GeVO(PO₄) (P1̄, #2)
functional: r2SCAN+U and HSE06
high-frequency dielectric constant: 3.67
lattice contribution to the static dielectric constant: 8.60
refractive index (RI): 1.91
birefringence Δn: 0.088
reflectance R (hν < E_g): 0.098
clamped-ion polarisability: 11.2 Å³ per formula unit

Dy₂Mo₂O₇ (I4₁/a, #88)
functional: HSE06
high-frequency dielectric constant: 5.86
refractive index (RI): 2.42
birefringence Δn: 0.010
reflectance R (hν < E_g): 0.172
clamped-ion polarisability: 20.1 Å³ per formula unit

Gd₂HfO₅ (C2/c, #15)
functional: r2SCAN and HSE06
high-frequency dielectric constant: 3.87
lattice contribution to the static dielectric constant: 16.5
refractive index (RI): 1.97
birefringence Δn: 0.072
reflectance R (hν < E_g): 0.106
clamped-ion polarisability: 13.5 Å³ per formula unit

defect chalcopyrite HgIn2Te4 (I-4)
functional: HSE06
high-frequency dielectric constant: 9.05
refractive index (RI): 3.01
birefringence Δn: 0.018
reflectance R (hν < E_g): 0.251
clamped-ion polarisability: 42.8 Å³ per formula unit
experimental value: HgIn2Te4 (defect stannite, I-42m): electronic permittivity = 8.53 (single crystal, along c, 300 K, infrared reflectivity)

MgCdSe₂ (I4̄2d, #122)
functional: HSE06
high-frequency dielectric constant: 5.03
refractive index (RI): 2.24
birefringence Δn: 0.000
reflectance R (hν < E_g): 0.147
clamped-ion polarisability: 14.9 Å³ per formula unit

CsNO₂ (P3₁21, #152)
functional: r2SCAN
high-frequency dielectric constant: 2.43
lattice contribution to the static dielectric constant: 3.92
refractive index (RI): 1.56
birefringence Δn: 0.069
reflectance R (hν < E_g): 0.048
clamped-ion polarisability: 6.19 Å³ per formula unit

NaErP2S6 (P-1)
functional: r2SCAN
high-frequency dielectric constant: 4.94
lattice contribution to the static dielectric constant: 4.90
refractive index (RI): 2.22
birefringence Δn: 0.212
reflectance R (hν < E_g): 0.144
clamped-ion polarisability: 30.3 Å³ per formula unit

Sr₃Pd₂O₆ (C2/c, #15)
functional: r2SCAN
high-frequency dielectric constant: 5.19
lattice contribution to the static dielectric constant: 7.40
refractive index (RI): 2.28
birefringence Δn: 0.410
reflectance R (hν < E_g): 0.152
clamped-ion polarisability: 21.6 Å³ per formula unit

La2MgPtO6 (P21/c)
functional: HSE06
high-frequency dielectric constant: 4.64
refractive index (RI): 2.15
birefringence Δn: 0.030
reflectance R (hν < E_g): 0.134
clamped-ion polarisability: 16.3 Å³ per formula unit

Ca4NiO6 (R-3c)
functional: HSE06
high-frequency dielectric constant: 4.53
refractive index (RI): 2.13
birefringence Δn: 0.053
reflectance R (hν < E_g): 0.130
clamped-ion polarisability: 17.1 Å³ per formula unit

NaFeO₂ (P4₁2₁2, #92)
functional: HSE06
high-frequency dielectric constant: 3.45
refractive index (RI): 1.86
birefringence Δn: 0.046
reflectance R (hν < E_g): 0.090
clamped-ion polarisability: 5.96 Å³ per formula unit

Cs₃SiF₇ (P4/mbm, #127)
functional: HSE06
high-frequency dielectric constant: 2.13
refractive index (RI): 1.46
birefringence Δn: 0.005
reflectance R (hν < E_g): 0.035
clamped-ion polarisability: 13.7 Å³ per formula unit